Q: What does PET-OMAD-S (machine-learned potential) give for ordered Na₀.₅Li₀.₅S in P6₃/mmc (-0.8% uniaxial strain parallel to [11̄00])?
A: The E(ε) − E(0) is 0.165 meV atom⁻¹ and the stress along the uniaxial loading direction (positive for tension) is -0.349 GPa.

Q: What does MACE-MPA-0 (machine-learned potential) give for a sheet of CrTaSe₄ (uniaxial Δa/a_0 = +1.6%, with a the shortest lattice vector)?
A: The E(ε) − E(0) is 1.649 meV atom⁻¹ and the uniaxial stress (tension positive) is 0.904 N/m.

Task: estimate the PET-OMat-S (machine-learned potential) result for wolframite NiWO₄ ([001] axis strained by -3.6%, remaining dimensions unchanged).
Answer: E(ε) − E(0) 13.93 meV atom⁻¹ and stress along the uniaxial loading direction (positive for tension) -11.37 GPa

Q: What does MACE-MPA-0 (machine-learned potential) give for ordered NbAs₀.₅P₀.₅ in Imm2 (biaxially strained by +2% in the (100) plane, cell otherwise fixed)?
A: The E(ε) − E(0) is 16.16 meV atom⁻¹ and the average of the two in-plane principal stresses (tension taken as positive) is 7.250 GPa.

Q: What does DFT-r2SCAN give for ordered NbAs₀.₇₅P₀.₂₅ in C2 (biaxially strained by -1.6% in the (010) plane)?
A: The E(ε) − E(0) is 9.866 meV atom⁻¹ and the average of the two in-plane principal stresses (tension taken as positive) is -5.665 GPa.

Task: estimate the DFT-PBEsol result for LiNbO3-type MgSiO₃ (-2.4% uniaxial strain parallel to [11̄00]).
Answer: E(ε) − E(0) 6.291 meV atom⁻¹ and stress along the uniaxial loading direction (positive for tension) -10.03 GPa

Task: estimate the PBEsol+D3(BJ) result for GaBPSb in P3m1 (biaxially strained by +1.6% in the (101̄0) plane).
Answer: E(ε) − E(0) 6.551 meV atom⁻¹ and average of the two in-plane principal stresses (tension taken as positive) 3.562 GPa

Task: estimate the PET-OMAD-S (machine-learned potential) result for ZrTi₂N₃ in Immm (biaxially strained by -0.5% in the (001) plane).
Answer: E(ε) − E(0) 0.743 meV atom⁻¹ and average of the two in-plane principal stresses (tension taken as positive) -2.402 GPa

Task: estimate the CHGNet 0.3.0 (machine-learned potential) result for monoclinic Gd2O3 in C2/m (-3.6% biaxial strain in the (001) plane).
Answer: E(ε) − E(0) 27.89 meV atom⁻¹ and average of the two in-plane principal stresses (tension taken as positive) -8.711 GPa

Task: estimate the SevenNet-0 (machine-learned potential) result for B2 PdMn in Pm-3m (+1.5% biaxial strain in the (110) plane).
Answer: E(ε) − E(0) 4.375 meV atom⁻¹ and average of the two in-plane principal stresses (tension taken as positive) 2.983 GPa

Task: estimate the LAK result for Ge₂ZrSnO₆ in R3m (biaxially strained by -1% in the (101̄0) plane).
Answer: E(ε) − E(0) 1.933 meV atom⁻¹ and average of the two in-plane principal stresses (tension taken as positive) -1.849 GPa

Q: What does GFN1-xTB (tight binding) give for In₄NPAs₂ in Pm (-1.2% uniaxial strain parallel to [010])?
A: The E(ε) − E(0) is 0.645 meV atom⁻¹ and the stress along the uniaxial loading direction (positive for tension) is -0.760 GPa.

Q: What does PET-OMat-S+D3(BJ) (machine-learned potential) give for ordered Mg₀.₂₅Zn₀.₇₅O in I4̄2m (biaxially strained by +3% in the (100) plane, cell otherwise fixed)?
A: The E(ε) − E(0) is 17.64 meV atom⁻¹ and the average of the two in-plane principal stresses (tension taken as positive) is 7.329 GPa.

Q: What does MACE-MPA-0+D3(BJ) (machine-learned potential) give for a sheet of SnPtS₃Se (uniaxial Δa/a_0 = +6% at fixed transverse dimensions, with a the shortest lattice vector)?
A: The E(ε) − E(0) is 30.83 meV atom⁻¹ and the uniaxial stress (tension positive) is 4.190 N/m.

Task: estimate the DFT-PBE result for Ag5HgSbO6 in P-31c (-1.2% biaxial strain in the (11-20) plane).
Answer: E(ε) − E(0) 1.864 meV atom⁻¹ and average of the two in-plane principal stresses (tension taken as positive) -1.546 GPa

Task: estimate the PBE+D3(BJ) result for CsLuS2O8 in C2/m (+1% biaxial strain in the (100) plane).
Answer: E(ε) − E(0) 0.621 meV atom⁻¹ and average of the two in-plane principal stresses (tension taken as positive) 0.490 GPa